Simulation summary

Formula; Case; Functional; Remark; Result
pair of neutral K and Rb atoms in vacuum; lowest potential curve found, separated-atom asymptote set to zero; scalar-relativistic r2SCAN; not checked against measurements; "interaction energy (1.2 Å apart) 71.18 eV; interaction energy (1.3 Å apart) 51.38 eV; interaction energy (1.4 Å apart) 37.13 eV; interaction energy (1.5 Å apart) 27.03 eV; interaction energy (1.6 Å apart) 19.73 eV; interaction energy (1.8 Å apart) 10.50 eV"
pair of neutral Ru and Ba atoms in vacuum; lowest potential curve found, separated-atom asymptote set to zero; scalar-relativistic CCSD(T); not checked against measurements; "interaction energy (1.5 Å apart) 22.96 eV; interaction energy (1.6 Å apart) 12.70 eV; interaction energy (1.8 Å apart) 2.266 eV; interaction energy (2 Å apart) -1.243 eV; interaction energy (2.2 Å apart) -1.784 eV"
pair of neutral Co and Ir atoms in vacuum; lowest potential curve found, separated-atom asymptote set to zero; scalar-relativistic CCSD(T); not checked against measurements; "interaction energy (0.35 Å apart) 7428.2 eV; interaction energy (0.9 Å apart) 238.2 eV"
pair of neutral Co and Te atoms in vacuum; lowest potential curve found, separated-atom asymptote set to zero; scalar-relativistic ωB97M-V; not checked against measurements; "interaction energy (0.7 Å apart) 657.2 eV; interaction energy (0.8 Å apart) 403.7 eV; interaction energy (0.9 Å apart) 254.7 eV; interaction energy (1 Å apart) 160.1 eV; interaction energy (1.1 Å apart) 99.84 eV; interaction energy (1.2 Å apart) 63.47 eV"
pair of neutral H and Ba atoms in vacuum; lowest potential curve found, separated-atom asymptote set to zero; scalar-relativistic LDA; not checked against measurements; "interaction energy (0.05 Å apart) 10381.5 eV; interaction energy (0.07 Å apart) 6477.7 eV; interaction energy (0.1 Å apart) 3760.2 eV; interaction energy (0.125 Å apart) 2611.5 eV; interaction energy (0.15 Å apart) 1918.8 eV; interaction energy (0.2 Å apart) 1152.0 eV"
an isolated pair of neutral C and As atoms; lowest electronic state found, relative to the separate atoms; scalar-relativistic CCSD(T); not checked against measurements; "interaction energy (0.125 Å apart) 9441.5 eV; interaction energy (0.15 Å apart) 6803.5 eV; interaction energy (0.2 Å apart) 3868.3 eV; interaction energy (0.25 Å apart) 2430.2 eV; interaction energy (0.3 Å apart) 1650.3 eV; interaction energy (0.35 Å apart) 1162.4 eV"
pair of neutral H and B atoms in vacuum; lowest potential curve found, separated-atom asymptote set to zero; scalar-relativistic MP2; not checked against measurements; "interaction energy (0.6 Å apart) 11.14 eV; interaction energy (0.7 Å apart) 4.481 eV; interaction energy (0.8 Å apart) 0.626 eV; interaction energy (0.9 Å apart) -1.563 eV; interaction energy (1 Å apart) -2.744 eV"
pair of neutral In and Xe atoms in vacuum; lowest potential curve found, separated-atom asymptote set to zero; scalar-relativistic LDA; not checked against measurements; "interaction energy (0.35 Å apart) 9572.7 eV; interaction energy (0.4 Å apart) 6692.9 eV; interaction energy (0.45 Å apart) 4845.0 eV; interaction energy (0.5 Å apart) 3583.9 eV; interaction energy (0.6 Å apart) 2020.2 eV; interaction energy (0.7 Å apart) 1186.6 eV"
pair of neutral Cl and Sb atoms in vacuum; lowest potential curve found, separated-atom asymptote set to zero; scalar-relativistic ωB97M-V; not checked against measurements; "interaction energy (1.2 Å apart) 66.87 eV; interaction energy (1.3 Å apart) 44.40 eV; interaction energy (1.4 Å apart) 28.58 eV; interaction energy (1.5 Å apart) 17.58 eV; interaction energy (1.6 Å apart) 10.06 eV; interaction energy (1.8 Å apart) 1.664 eV"
pair of neutral Rb and Ba atoms in vacuum; lowest potential curve found, separated-atom asymptote set to zero; scalar-relativistic ωB97M-V; not checked against measurements; "interaction energy (1.4 Å apart) 69.97 eV; interaction energy (1.5 Å apart) 50.95 eV; interaction energy (1.6 Å apart) 37.07 eV; interaction energy (1.8 Å apart) 20.20 eV; interaction energy (2 Å apart) 11.34 eV; interaction energy (2.2 Å apart) 6.430 eV"
pair of neutral As and Sb atoms in vacuum; lowest potential curve found, separated-atom asymptote set to zero; scalar-relativistic LDA; not checked against measurements; "interaction energy (0.7 Å apart) 813.0 eV; interaction energy (0.8 Å apart) 495.1 eV; interaction energy (0.9 Å apart) 300.9 eV; interaction energy (1 Å apart) 185.5 eV; interaction energy (1.1 Å apart) 116.8 eV; interaction energy (1.2 Å apart) 74.67 eV"
pair of neutral Cs and Re atoms in vacuum; lowest potential curve found, separated-atom asymptote set to zero; scalar-relativistic ωB97M-V; "not checked against measurements; lacks spin-orbit coupling, which matters here"; "interaction energy (2 Å apart) 5.031 eV; interaction energy (2.2 Å apart) 2.463 eV; interaction energy (2.4 Å apart) 1.156 eV; interaction energy (2.6 Å apart) 0.448 eV; interaction energy (2.8 Å apart) 0.054 eV; interaction energy (3 Å apart) -0.143 eV"
pair of neutral P and Zr atoms in vacuum; lowest potential curve found, separated-atom asymptote set to zero; scalar-relativistic ωB97M-V; not checked against measurements; "interaction energy (0.2 Å apart) 10992.8 eV; interaction energy (0.25 Å apart) 6735.8 eV; interaction energy (0.3 Å apart) 4395.0 eV; interaction energy (0.35 Å apart) 3036.2 eV; interaction energy (0.4 Å apart) 2191.6 eV; interaction energy (0.45 Å apart) 1598.3 eV"
pair of neutral K and Tl atoms in vacuum; lowest potential curve found, separated-atom asymptote set to zero; scalar-relativistic PBE0; not checked against measurements; "interaction energy (0.3 Å apart) 8843.6 eV; interaction energy (0.35 Å apart) 5960.0 eV; interaction energy (0.4 Å apart) 4127.3 eV; interaction energy (0.45 Å apart) 2930.8 eV; interaction energy (0.5 Å apart) 2138.0 eV; interaction energy (0.6 Å apart) 1217.9 eV"
pair of neutral O and Pb atoms in vacuum; lowest potential curve found, separated-atom asymptote set to zero; scalar-relativistic MP2; not checked against measurements; interaction energy (0.8 Å apart) 205.1 eV
an isolated pair of neutral He and Pt atoms; lowest electronic state found, relative to the separate atoms; scalar-relativistic MP2; "not checked against measurements; lacks spin-orbit coupling, which matters here"; "interaction energy (0.6 Å apart) 139.3 eV; interaction energy (0.7 Å apart) 79.10 eV; interaction energy (0.8 Å apart) 45.72 eV; interaction energy (0.9 Å apart) 26.39 eV; interaction energy (1 Å apart) 14.98 eV; interaction energy (1.1 Å apart) 8.266 eV"
pair of neutral Mn and Kr atoms in vacuum; lowest potential curve found, separated-atom asymptote set to zero; scalar-relativistic LDA; not checked against measurements; "interaction energy (2 Å apart) 1.897 eV; interaction energy (2.2 Å apart) 0.870 eV; interaction energy (2.4 Å apart) 0.419 eV; interaction energy (2.6 Å apart) 0.202 eV; interaction energy (2.8 Å apart) 0.085 eV; interaction energy (3 Å apart) 0.016 eV"
pair of neutral Al and Pd atoms in vacuum; lowest potential curve found, separated-atom asymptote set to zero; scalar-relativistic LDA; not checked against measurements; "interaction energy (1.1 Å apart) 57.16 eV; interaction energy (1.2 Å apart) 34.12 eV; interaction energy (1.3 Å apart) 19.85 eV; interaction energy (1.4 Å apart) 10.90 eV; interaction energy (1.5 Å apart) 5.216 eV; interaction energy (1.6 Å apart) 1.572 eV"
pair of neutral Mg and Pt atoms in vacuum; lowest potential curve found, separated-atom asymptote set to zero; scalar-relativistic PBE0; not checked against measurements; "interaction energy (0.6 Å apart) 761.1 eV; interaction energy (0.7 Å apart) 448.6 eV; interaction energy (0.8 Å apart) 275.3 eV"
an isolated pair of neutral V and In atoms; lowest electronic state found, relative to the separate atoms; scalar-relativistic ωB97M-V; not checked against measurements; "interaction energy (0.25 Å apart) 11466.5 eV; interaction energy (0.3 Å apart) 7400.3 eV; interaction energy (0.35 Å apart) 4982.0 eV; interaction energy (0.4 Å apart) 3484.6 eV; interaction energy (0.45 Å apart) 2516.9 eV; interaction energy (0.5 Å apart) 1869.6 eV"
pair of neutral V and Ag atoms in vacuum; lowest potential curve found, separated-atom asymptote set to zero; scalar-relativistic LDA; not checked against measurements; "interaction energy (0.25 Å apart) 11002.6 eV; interaction energy (0.3 Å apart) 7147.1 eV; interaction energy (0.35 Å apart) 4799.2 eV; interaction energy (0.4 Å apart) 3351.6 eV; interaction energy (0.45 Å apart) 2409.3 eV; interaction energy (0.5 Å apart) 1779.3 eV"
an isolated pair of neutral O and Ba atoms; lowest electronic state found, relative to the separate atoms; scalar-relativistic Hartree-Fock; not checked against measurements; "interaction energy (0.2 Å apart) 8078.6 eV; interaction energy (0.25 Å apart) 4974.7 eV; interaction energy (0.3 Å apart) 3290.6 eV; interaction energy (0.35 Å apart) 2296.6 eV; interaction energy (0.4 Å apart) 1644.5 eV; interaction energy (0.45 Å apart) 1192.5 eV"
an isolated pair of neutral Fe and Sr atoms; lowest electronic state found, relative to the separate atoms; scalar-relativistic CCSD(T); not checked against measurements; "interaction energy (2.2 Å apart) 1.327 eV; interaction energy (2.4 Å apart) 0.742 eV"
an isolated pair of neutral S and Rh atoms; lowest electronic state found, relative to the separate atoms; scalar-relativistic Hartree-Fock; not checked against measurements; "interaction energy (1.2 Å apart) 38.87 eV; interaction energy (1.3 Å apart) 24.12 eV; interaction energy (1.4 Å apart) 14.87 eV; interaction energy (1.5 Å apart) 8.969 eV; interaction energy (1.6 Å apart) 5.193 eV; interaction energy (1.8 Å apart) 1.290 eV"